Computed values

[hybrid DFT (HSE06)] KMgYH6 (space group P3m1, #156): theoretical band gap = 2.80 eV
[hybrid DFT (HSE06)] MoSe2, sheet, on the lattice of MoS2: theoretical band gap = 1.94 eV
[DFT (r2SCAN)] BST 50/50 (space group P4/mmm, #123), -1.2% axial strain in the [100] direction: theoretical band gap = 2.18 eV [lab value: Ba0.5Sr0.5TiO3 (alloy, Pm-3m): optical gap 3.05 eV (film, spin-coated at 5500 rpm on Si, annealed at 850 C, Tauc plot from reflectance)]
[WC] moly disulfide, sheet, uniaxially strained in-plane by +1.5%, normal to a shortest lattice vector, remaining dimensions unchanged: theoretical band gap = 1.48 eV
[HSE06@PBE] Cs2SnICl5 (space group I4mm, #107), (100) plane strained biaxially by +3%: theoretical band gap = 2.76 eV
[DFT-PBE] Ga2Al3P3As2 (space group R3m, #160), +2.25% axial strain along [0001] at fixed cross-section: theoretical band gap = 1.06 eV
[hybrid DFT (HSE06)] ScSbTe2Se, sheet: theoretical band gap = 1.64 eV
[GW (G₀W₀@PBE)] monoclinic HfO2 (space group P21/c), +3% biaxial strain in the (001) plane: theoretical band gap = 5.51 eV [lab value: unstrained HfO2 (monoclinic, P21/c): band gap 5.8 eV]
[hybrid DFT (HSE06)] LiCuS (space group F-43m), at 8 GPa: theoretical band gap = 2.72 eV [lab value: LiCuS (phase not stated): optical gap 2.5 eV (forbidden direct transition assumed, sputtered film, optical transmission and reflection)]
[rSCAN] GeSiCSn (space group R3m), +2% uniaxial strain along [0001]: theoretical band gap = 0.00 eV
[DFT-PBEsol] Pb4SSe2Te (space group Cm), +1.5% biaxial strain in the (100) plane: theoretical band gap = 0.19 eV
[r²SCAN+rVV10] AuAgSb3 (space group C2, #5): theoretical band gap = 0.00 eV
[DFT (r2SCAN)] Ge9Si (space group Imm2, #44): theoretical band gap = 0.55 eV
[PBE+D3(BJ)] Rb2Ge2Br3I3 (space group Cm, #8): theoretical band gap = 0.49 eV
[DFT (r2SCAN)] Nb3Mo3PtAl (space group R3, #146), +2% axial strain in the [0001] direction: theoretical band gap = 0.00 eV
[DFT-PBE] SnO, sheet, +6% biaxial strain in its plane: theoretical band gap = 2.19 eV
[DFT-PBE] Sr2HfZrO6 (space group Pmm2, #25): theoretical band gap = 3.44 eV
[DFT-PBE] AgLi2CuS2 (space group P-6m2, #187), at the lattice parameters of NaLi2CuS2 (remark: doubtful: the gap is so narrow that the bands may be crossed or inverted): theoretical band gap = 0.13 eV
[GW (G₀W₀@PBE)] H2ZrTeO6 (space group R-3, #148): theoretical band gap = 4.56 eV
[HSE06@PBE] Cs2ClBr (space group Fm-3m, #225): theoretical band gap = 6.20 eV
[DFT (r2SCAN)] TlGaZr2O6 (space group Amm2, #38): theoretical band gap = 2.19 eV
[HSE03] barium hydride chloride (space group P63/mmc, #194), at the lattice parameters of SrHCl: theoretical band gap = 3.82 eV
[PW91] MgNiO2 (space group R-3m, #166): theoretical band gap = 1.46 eV
[hybrid DFT (HSE06)] Li2HfWO6 (space group P4/m, #83): theoretical band gap = 3.50 eV
[DFT-PBE] TaNb4N5 (space group P-6m2), +2.4% biaxial strain in the (11-20) plane, other dimensions held: theoretical band gap = 0.00 eV
[DFT-PBE] α-magnesium dihydride: theoretical band gap = 3.78 eV
[PBE0@PBE] ZnP4 (space group P41212), -1.2% uniaxial strain along [100]: theoretical band gap = 1.93 eV
[hybrid DFT (HSE06)] cubic PbTiO3 (space group Pm-3m): theoretical band gap = 2.71 eV
[PBE+D3] AlGa3N4 (space group Cm, #8), ordering with Cm symmetry, 42% of pairs unlike: theoretical band gap = 2.42 eV [lab value: Al0.25Ga0.75N (alloy): optical gap 4.2 eV (film, nanostructure, 10 K, approximate absorption edge, waveguide layer in GaN quantum dot heterostructure, photoluminescence excitation)]
[HSE06@PBE] ZrPtS2Se2, sheet: theoretical band gap = 1.25 eV
[DFT-PBEsol] Mg2GeO2Se2 (space group Cm): theoretical band gap = 0.63 eV
[revPBE] Lu6AuIn (space group Pm-3, #200): theoretical band gap = 0.00 eV